First-principles data

When SiSn in P6<sub>3</sub>mc is calculated with DFT-HSE06, the bulk modulus is 65 GPa.
When Sr<sub>3</sub>Li<sub>2</sub>Zn<sub>2</sub>Sb<sub>4</sub> in P-3m1 is calculated with MACE-MPA-0 (machine-learned potential), the bulk modulus is 39 GPa.
We ran MACE-MPA-0 (machine-learned potential) on cesium calcium iodide (CsCaI<sub>3</sub>) in Cmcm and found that its bulk modulus is 13 GPa.
We ran DFT-PBEsol on ScAg<sub>2</sub>BiS<sub>4</sub> in P2/m and found that its bulk modulus is 78 GPa.
We ran DFT-HSE06 on YNiAlGa in Cmc21 and found that its bulk modulus is 97 GPa.
We ran DFT-PBEsol on YInTi<sub>2</sub>O<sub>7</sub> in Imma and found that its bulk modulus is 195 GPa.
We ran DFT-r2SCAN on MnFeSn in Pnma (remark: doubtful) and found that its bulk modulus is 97 GPa.
When MnCoGe in I4mm is calculated with DFT-PBEsol, the bulk modulus is 172 GPa.
When Hg<sub>3</sub>ZnS<sub>2</sub>Se<sub>2</sub> in Cmm2 is calculated with Stillinger-Weber (force field), the bulk modulus is 64 GPa.
We ran DFT-PBEsol on SnSi<sub>8</sub>C in R3m and found that its bulk modulus is 88 GPa.
We ran EAM (force field) on TaPt in Pm-3m (remark: doubtful: the cell is unstable against strain in DFT) and found that its bulk modulus is 195 GPa.
When Sr₂ScRuO₆ in P4/mmm, tetragonal is calculated with SevenNet-0 (machine-learned potential), the bulk modulus is 130 GPa.
We ran SevenNet-0 (machine-learned potential) on W5Cr4 in I4/mmm and found that its bulk modulus is 254 GPa.
We ran DFT-r2SCAN on FeIr4Al3 in P4/mmm and found that its bulk modulus is 252 GPa.
When Y<sub>3</sub>CoGaS<sub>7</sub> in P6<sub>3</sub> is calculated with SevenNet-0 (machine-learned potential), the bulk modulus is 58 GPa.
When SnPb<sub>2</sub>S<sub>3</sub> in P-3m1 is calculated with MACE-MPA-0 (machine-learned potential), the bulk modulus is 51 GPa.
We ran DFT-r2SCAN on MgCd<sub>3</sub>S<sub>4</sub> in R-3m and found that its bulk modulus is 82 GPa.
When LiZrPdTl in P-43m is calculated with MACE-MPA-0 (machine-learned potential), the bulk modulus is 78 GPa.
When Sr3Al2O6 in R-3c is calculated with DFT-PBEsol, the bulk modulus is 74 GPa.
We ran DFT-HSE06 on Nb4Zn3 in P6/mmm and found that its bulk modulus is 166 GPa.
We ran DFT-r2SCAN on MgPbSnSe3 in P3m1 and found that its bulk modulus is 57 GPa.
When Cd<sub>3</sub>Hg<sub>3</sub>Se<sub>2</sub>Te<sub>4</sub> in Cm is calculated with MACE-MPA-0 (machine-learned potential), the bulk modulus is 34 GPa.
We ran PET-OMat-S (machine-learned potential) on ZrTi<sub>3</sub>B<sub>2</sub> in P-1 and found that its bulk modulus is 135 GPa.
We ran SevenNet-l3i5 (machine-learned potential) on CaAgBr<sub>4</sub> in I4/mcm and found that its bulk modulus is 26 GPa.
We ran DFT-r2SCAN on Pb<sub>3</sub>Cl<sub>4</sub>Br<sub>2</sub> in P-3m1 and found that its bulk modulus is 36 GPa.
We ran DFT-PBEsol on BaAl<sub>2</sub>TiO<sub>6</sub> in R-3 and found that its bulk modulus is 118 GPa.
We ran MACE-MPA-0 (machine-learned potential) on antifluorite lithium telluride in Fm-3m and found that its bulk modulus is 25 GPa.
We ran SevenNet-l3i5+D3(BJ) (machine-learned potential) on K<sub>2</sub>Na<sub>3</sub>Br<sub>5</sub> in C2/m and found that its bulk modulus is 19 GPa.
We ran PET-OMat-S+D3(BJ) (machine-learned potential) on MgLi2SiTe4 in I-42m and found that its bulk modulus is 33 GPa.
When Mn<sub>3</sub>Ni<sub>2</sub> in P4/mmm is calculated with SevenNet-0 (machine-learned potential), the bulk modulus is 168 GPa.
We ran MACE-MPA-0 (machine-learned potential) on CuMnPO<sub>5</sub> in P-1 and found that its bulk modulus is 83 GPa.
When NbW<sub>5</sub> in C2/m is calculated with DFT-PBEsol, the bulk modulus is 299 GPa.